DLPNO-CCSD(T)/CBS//B3LYP-D4 plus ωB97M-V/SMD solvation gives H3PO4 + SiF3(OAl(OH)2(H2O)) → SiF3(OP(O)(OH)2) + Al(OH)3(H2O) (aqueous phase) (1 M undissociated species in pure water, implicit solvent only) (remark: checked against only a few measurements) a reaction Gibbs energy ΔrG at 25 °C of 51.5 kJ/mol.

LC-ωPBE-D3(BJ)/SMD//B3LYP-D4 gives the aqueous reaction with reactants H2O and Cd(OH)(SH)(H2O)2 and products H2S and Cd(OH)2(H2O)2 (1 M undissociated species in pure water, implicit solvent only) (remark: checked against only a few measurements) a reaction Gibbs energy ΔrG at 25 °C of 67.4 kJ/mol.

ωB97M-V/SMD//B3LYP-D4 gives the aqueous reaction with reactants HF and GeF3(NH2) and products NH3 and GeF4 (1 M undissociated species in pure water, implicit solvent only) (remark: checked against only a few measurements; the continuum hydrates HF too weakly) a reaction Gibbs energy ΔrG at 25 °C of 1.9 kJ/mol and an electronic reaction energy ΔE of 2.4 kJ/mol.

LC-ωPBE-D3(BJ)/SMD//B3LYP-D4 predicts that the aqueous reaction CH3C(O)OOH + SiF3(Si(GeH3)2(SiH3)) → CH3COOH + SiF3(OSi(GeH3)2(SiH3)) (undissociated molecules at 1 mol/L in pure water, no explicit solvent) (remark: checked against only a few measurements) has a reaction Gibbs energy ΔrG at 25 °C of -494.3 kJ/mol.

ωB97M-V/SMD//B3LYP-D4 predicts that the aqueous reaction with reactants H2O2 and GeF(OH)2(GeH3) and products H2O and GeF(OH)2(OGeH3) (1 M undissociated species in pure water, implicit solvent only) (remark: checked against only a few measurements) has a reaction Gibbs energy ΔrG at 25 °C of -352.3 kJ/mol and an electronic reaction energy ΔE of -367.3 kJ/mol.

ωB97M-V/C-PCM//B3LYP-D4 gives the aqueous reaction with reactants Br2 and Al(OH)2(AsH2)(H2O) and products AsH2Br and AlBr(OH)2(H2O) (1 M undissociated species in pure water, implicit solvent only) (remark: checked against only a few measurements) a reaction Gibbs energy ΔrG at 25 °C of -254.0 kJ/mol.

LC-ωPBE-D3(BJ)/SMD//B3LYP-D4 predicts that the aqueous reaction SiF3(SiH2SiH3) + H2O → SiF3(OH) + Si2H6 (undissociated molecules at 1 mol/L in pure water, no explicit solvent) (remark: checked against only a few measurements) has a reaction Gibbs energy ΔrG at 25 °C of -103.7 kJ/mol.

PBE0-D3(BJ)/SMD//B3LYP-D4 gives the aqueous reaction with reactants H2O and Ge(OH)(OGeH3)3 and products GeH3(OH) and Ge(OH)2(OGeH3)2 (1 M undissociated species in pure water, implicit solvent only) (remark: checked against only a few measurements) a reaction Gibbs energy ΔrG at 25 °C of -1.8 kJ/mol.

PBE0-D3(BJ)/SMD//B3LYP-D4 predicts that the aqueous reaction CH3COOH + SiF3(N(SiH3)2) → SiF3(OC(O)(CH3)) + SiH3(NHSiH3) (undissociated molecules at 1 mol/L in pure water, no explicit solvent) (remark: checked against only a few measurements) has a reaction Gibbs energy ΔrG at 25 °C of 5.4 kJ/mol.

ωB97M-V/C-PCM//B3LYP-D4 gives the aqueous reaction with reactants Si(CH3)2(OSiH3)(CH2CH3) and H2O and products Si(OH)(CH3)2(CH2CH3) and SiH3(OH) (1 M undissociated species in pure water, implicit solvent only) (remark: checked against only a few measurements) a reaction Gibbs energy ΔrG at 25 °C of 9.0 kJ/mol.

ωB97M-V/SMD//B3LYP-D4 gives the aqueous reaction HF + H16GeOSi9 (SMILES O[Si]12[SiH2][SiH]3[SiH2][SiH]([SiH2][SiH]([SiH2]3)[GeH2]1)[SiH2]2) → H17FGeOSi9 (SMILES O[Si]1(F)[SiH2][SiH]2[SiH2][SiH]([GeH3])[SiH2][SiH]([SiH2]2)[SiH2]1) (1 M undissociated species in pure water, implicit solvent only) (remark: checked against only a few measurements; the continuum hydrates HF too weakly) a reaction Gibbs energy ΔrG at 25 °C of -75.9 kJ/mol and an electronic reaction energy ΔE of -107.8 kJ/mol.

ωB97M-V/C-PCM//B3LYP-D4 gives the aqueous reaction with reactants H2O2 and Si(OH)3(SiH2PH2) and products H2O and Si(OH)3(OSiH2PH2) (1 M undissociated species in pure water, implicit solvent only) (remark: checked against only a few measurements) a reaction Gibbs energy ΔrG at 25 °C of -552.2 kJ/mol.